## the gas-phase dissociative ionization e⁻ + Mo(CO) → Mo + CO⁺ + 2 e⁻
B2GP-PLYP-D3(BJ)//ωB97X-D3(BJ) results
remark: not checked against measurements
thermochemical threshold energy at 0 K: 14.46 eV

## dissociative (e,2e) reaction of gas-phase NbS leading to S⁺ and atomic Nb
ωB97M-V//ωB97X-D3(BJ) results
remark: not checked against measurements
thermochemical threshold energy at 0 K: 15.56 eV

## the gas-phase ion-pair formation e⁻ + SiH(vinyl) → SiH⁺ + C2H3⁻ + e⁻
PBE0-D3(BJ)//ωB97X-D3(BJ) results
remark: not checked against measurements
thermochemical threshold energy at 0 K: 11.08 eV

## electron-impact cracking of As(NH₂)₂ gas to As(NH₂)⁺ + NH₂ + 2e⁻
PBE0-D3(BJ)//ωB97X-D3(BJ) results
remark: not checked against measurements
thermochemical threshold energy at 0 K: 10.35 eV

## gas-phase dissociative electron attachment e⁻ + Zr(NEtMe)4 → Zr(NEtMe)3⁻ + NEtMe
r2SCAN-D4//ωB97X-D3(BJ) results
remark: not checked against measurements
thermochemical threshold energy at 0 K: 3.45 eV

## the gas-phase dissociative electron attachment e⁻ + SnF4(CO) → SnF4⁻ + CO
PBE0-D3(BJ)//ωB97X-D3(BJ) results
remark: not checked against measurements
thermochemical threshold energy at 0 K: -2.23 eV

## gas-phase reaction e + ZnF(NH₂) → Zn(NH₂) + F⁺ + 2e
PBE0-D3(BJ)//ωB97X-D3(BJ) results
remark: not checked against measurements
thermochemical threshold energy at 0 K: 22.66 eV

## the gas-phase dissociative ionization e⁻ + AlMe2(CH2Ph) → AlMe2⁺ + CH2Ph + 2 e⁻
ωB97M-V//ωB97X-D3(BJ) results
remark: not checked against measurements
thermochemical threshold energy at 0 K: 9.14 eV